F-43m phase of ZnSe with Ga-for-Zn substitution at 6.25% of the Zn positions (doping level 1.4×10²¹ cm⁻³), neutral dopants in a periodic supercell, lattice constants fixed at the undoped r2SCAN values, -43m site symmetry | r²SCAN (remark: not checked against measurements) | average distance from Ga to its nearest neighbors 2.567 Å | Ga off-centering distance 0.00 Å | magnetic moment per dopant atom 0.93 Bohr magnetons | mean undoped-host bond length at the substitution site 2.454 Å